Calculated properties

With r2SCAN, we obtain for the (100) facet of La5GaSe4 (I4/m) (19.2 Å thick) a WF of 2.5 eV.
Calculations on a silicon substitutional on boron (Si_B) (next to 4 N) in B5N3P2 (Imm2) (on 1 of 35 sublattice sites) with r2SCAN+rVV10 yield a substitution energy E_sub of 1.6 eV.
Calculations on the (110) facet of ScPt2Zn (P4/mmm) (9.3 Å thick) with LDA (remark: doubtful: it includes the strain energy of another functional's geometry) yield an E_surf of 1.4 J m-2.
With WC, we obtain for the (0001) facet of Au2CuZn4 (R-3m) (20.4 Å thick) an electronic density of states near the Fermi level (within about 0.2 eV) of 0.264 states/eV per atom.
With MACE-MPA-0 (machine-learned potential), we obtain for neutral antisite platinum on the zirconium sublattice (Pt_Zr) in ZrMnPt2 (P4/mmm) (32-atom supercell, referenced to the pure elements) an E_form of 1.5 eV.
With MACE-MPA-0 (machine-learned potential), we obtain for a strontium substitutional on calcium (Sr_Ca) in Ca2RhIn3 (R-3m) (on 1 of 8 sublattice sites) a substitution energy E_sub of 0.2 eV.
With PBEsol, we obtain for Ir2Rh7 (P-31m) a volume per atom of 14 Å^3/atom.
With LDA, we obtain for the neutral arsenic vacancy (V_As) (site 1 of 3) in Ga4BAs3Sb2 (R3m) (40 atoms/cell) (remark: doubtful: the moment doesn't fit the electron count, so bands are partly filled on this k-mesh) a total magnetization of the cell of 0.553 μB and a largest local magnetic moment (spin contribution) of 0.145 μB.
With r2SCAN, we obtain for a (001) film of PaCl4 (about 8 Å thick, with I for the outermost Cl) a net magnetic moment μ of 0.2 μB per atom.
With PBEsol, we obtain for ScGaSi2O7 (C2) a conduction-band effective mass of 0.63 m0.
With PBEsol, we obtain for the (11-20) facet of ordered Ca2NCl0.5I0.5 (R-3m) (3.7 Å thick) an ionization potential of 3.0 eV.
With optB88-vdW, we obtain for the (010) surface of FeIr4Rh3 (C2/m) (4.0 Å film) an electronic density of states near the Fermi level (within about 0.2 eV) of 1.350 states/eV per atom, an electron spin polarization in an energy window around E_F of 1.37 % and a largest local magnetic moment (spin contribution) of 2.955 μB.
Calculations on an indium substitutional on gallium (In_Ga) in NiGa4Al (I4/mcm) (on 1 of 16 sublattice sites) with r2SCAN+SOC yield a substitution energy E_sub of 0.4 eV.
With rVV10, we obtain for the (001) facet of uranium dodecaboride (UB12) (Fm-3m) (3.7 Å thick) (remark: doubtful: it includes the strain energy of another functional's geometry) an E_surf of 4.0 J m-2.
With PBEsol, we obtain for the neutral platinum vacancy (V_Pt) in CaPt4P2 (P42/mnm) (28 atoms/cell) an electronic density of states near the Fermi level (within about 0.4 eV) of 0.455 states/eV per atom.
Calculations on a 2D form of NaTaBr6 (C2/m) (1L nanosheet) with r2SCAN yield an EA of 4.9 eV.